Calculated properties

Compound & Symmetry & System & Functional & Remark & Result \\
\hline
In2GaPAs2 & Pm & - & GW (G0W0@r²SCAN) & - & calculated largest eigenvalue gap in the neighborhood of the Fermi level 0.613 eV; calculated energy separation between the highest filled and lowest empty states 0.613 eV \\
tetragonal RhCo4 & I4/mmm & - & DFT (r2SCAN) & without LO-TO splitting & highest optical phonon frequency at Γ 266 cm-1 \\
orthorhombic Cu3PS4 & Pmn21 & chromium atom occupying a copper lattice site (Cr_{Cu}) (site 1 of 2), dopant: Cr, 16.7% & DFT (LDA) & - & net spin magnetic moment per cell 5 Bohr magnetons; maximum spin magnetic moment on a single atom 3.592 Bohr magnetons \\
(100)-oriented orthorhombic Pd6CuZn2 surface & Fmmm & 6.0 Å slab & HSEsol & - & calculated E_gap 0.00 eV \\
(110)-oriented cubic TaCoNiAl surface & F-43m & 8.3 Å slab & HISS & - & calculated E_gap 0.00 eV \\
monoclinic ordered Al0.25In0.75S & Pm & - & DFT (r2SCAN) & doubtful: it relaxed to a cell whose proportions differ from the given one's by over 8% & bulk elastic modulus 25 GPa \\
tetragonal Rb2LiDyBr6 & P4/mmm & - & DFT-PBEsol & - & E_form -1.86 eV per atom \\
Sr4ZnIn & - & (110)-oriented film, about 8 Å thick, with aluminum in place of the outermost indium & hybrid DFT (HSE06) & - & calculated E_gap 0.00 eV \\
(100)-oriented monoclinic Pd3Ni7 surface & C2/m & 12.7 Å slab & DFT (r2SCAN) & - & E_vac − EF 4.38 eV \\
(10-11)-oriented hexagonal MgPd3Au3 surface & P63/m & 7.6 Å slab & vdW-DF3-opt2 & - & E_vac − EF 4.84 eV \\
orthorhombic ordered MgS0.25Te0.75 & Pmn21 & bromine atom occupying a sulfur lattice site (Br_{S}), substituted fraction x = 1/4 & r²SCAN+D4 & - & ΔE_sub 2.54 eV \\
hexagonal ZrNi6Si4 & P-6m2 & gallium atom occupying a silicon lattice site (Ga_{Si}) (6-fold site), substituted fraction x = 1/12 & DFT (LDA) & doubtful: it includes the strain energy of another functional's geometry & ΔE_sub 0.53 eV \\
Sc3Ti5N8 & R-3m & - & HLE17 & - & density of states N(E) averaged over approximately EF ± 0.4 eV 0.431 states/eV per atom \\
tetragonal Ti2Ru & I4/mmm & molybdenum atom occupying a titanium lattice site (Mo_{Ti}), substituted fraction x = 1/18 & r²SCAN-L & - & density of states N(E) averaged over approximately EF ± 0.4 eV 0.881 states/eV per atom \\
triclinic SnC2N2S2 & P-1 & arsenic atom occupying a sulfur lattice site (As_{S}) (site 1 of 2), substituted fraction x = 1/8 & HLE16 & - & net spin magnetic moment per cell 0.996 Bohr magnetons; maximum spin magnetic moment on a single atom 0.465 Bohr magnetons \\
tetragonal Sc4PdPt17Bi2 & I4mm & - & DFT (r2SCAN) & - & unit-cell edge length a 5.672 Å; lattice parameter c 24.41 Å \\